Computed values

Q: What does RPBE//r2SCAN+rVV10 give for the reaction H(g) + Cl* → HCl(g) (abstraction by a radical) at a surface Si atom on Cl-covered Si(001)-2×1 (2.36 nm² cell) (remark: not checked against measurements)?
A: The adsorption energy before reaction, E(adsorbed) − E(separated) is 0.08 eV, the ΔE_rxn from the separated reactants to the separated products is -0.72 eV, the energy of reaction from isolated reactants to adsorbed products, before any product desorbs is -0.68 eV and the energy required to desorb the gaseous product is -0.04 eV.

Q: What does HSE06-D3(BJ)//r2SCAN+rVV10 give for the reaction O-SiHMe2* + H → O-SiHMe(CH2)* + H2 (hydrogen abstraction by a radical; following O-H* + SiH2Me2 → O-SiHMe2* + H2; the grafted Si is bonded to one O of the surface) on low-cristobalite SiO₂(101) carrying 4.9 single (Q³) SiOH groups per 100 Å² (1.63 nm² cell) (remark: not checked against measurements; no other adsorption site was searched)?
A: The E(pre-reaction complex) − E(surface) − E(gas-phase reactant) is -0.04 eV.

Task: estimate the rev-vdW-DF2//r2SCAN+rVV10 result for the etch step (*N)3SiF + H2O(g) → (*N)2SiF(OH) + *NH (H2O breaking the Si-N back bond) on amorphous Si3N4 with 4.3 NH2 and 4.3 NH per nm² (at a site where one Si atom starts bonded to F at 1.59, N at 1.73, N at 1.76, N at 1.78 Å, 1.16 nm² cell) (remark: not checked against measurements; one patch of a glass that a learned potential made; one site of one small amorphous model; the surface is metastable, as it has a lower form).
Answer: E_ads of the reactant prior to reaction (more negative = stronger binding) -0.58 eV

Q: What does rev-vdW-DF2//r2SCAN+rVV10 give for the reaction SiCl4(g) + H* → SiCl3* + HCl(g) (exchange with a surface group; the two bonds swap partners) at a surface Ge atom next to Ge on H/Si(001)-(2×1) (2.36 nm² cell) (remark: not checked against measurements)?
A: The adsorption energy before reaction, E(adsorbed) − E(separated) is -0.28 eV and the ΔE_rxn from the separated reactants to the separated products is 0.19 eV.

Task: estimate the HSE06-D3(BJ)//r2SCAN+rVV10 result for the reaction SiCl2(g) + Cl* → SiCl3* (insertion in a surface bond) at a surface Ge atom on Cl-covered Ge(111) (1.25 nm² cell) (remark: not checked against measurements).
Answer: adsorption energy before reaction, E(adsorbed) − E(separated) -0.35 eV and reaction energy ΔE, separated reactants → product -1.73 eV

Task: estimate the r2SCAN+rVV10 result for the ligand transfer F* + SiHCl(CH3)2 → H* + SiFCl(CH3)2, which hands H to a top Hf atom (originally bonded to 5 F and 1 O) on amorphous HfO₂ with 6.7 F/nm² (1.19 nm² cell) (remark: not checked against measurements; one patch of a glass that a learned potential made; the surface is metastable, as it has a lower form).
Answer: E_ads of the reactant prior to reaction (more negative = stronger binding) -1.02 eV, ΔE_rxn (separated reactants → separated products) 0.74 eV, energy of reaction from the isolated reactants to the adsorbed products, without desorption 0.29 eV and E_des(product) 0.44 eV

Task: estimate the rev-vdW-DF2//r2SCAN+rVV10 result for the ligand transfer F* + SiCl4 → Cl* + SiFCl3, which hands Cl to a top Al atom (originally bonded to 6 F; already with 2 Cl in place of as many F) on six-coordinate site of α-AlF₃(01-12) (1.92 nm² cell) (remark: not checked against measurements).
Answer: E_ads of the reactant prior to reaction (more negative = stronger binding) -0.50 eV

Task: estimate the ωB97M-V//r2SCAN+rVV10 result for the reaction O-H* + ZrCp(NMe2)3 → O-Zr(C5H5)(NMe2)2* + HNMe2 (first ligand exchange) on monoclinic ZrO₂(001) ALD starting surface with 7.5 bridging hydroxyls (OH) per nm² (1.07 nm² cell) (remark: not checked against measurements).
Answer: adsorption energy before reaction, E(adsorbed) − E(separated) -1.53 eV, ΔE_rxn from the separated reactants to the separated products -1.86 eV, overall reaction energy at the best site found, separated reactants to separated products -2.63 eV and energy of reaction from isolated reactants to adsorbed products, before any product desorbs -1.65 eV